Task: estimate the PBEsol on r2SCAN geometries result for substitutional tungsten on an ruthenium site in a-Ru50Ti50 (averaged over sites) (remark: not checked against measurements; a learned potential made the glass; sites were chosen for an easy hop of the host's atom).
Answer: binding energy to a neighboring Ru vacancy (positive = attractive) -0.13 eV and activation barrier for a jump into an adjacent vacant Ru site 0.62 eV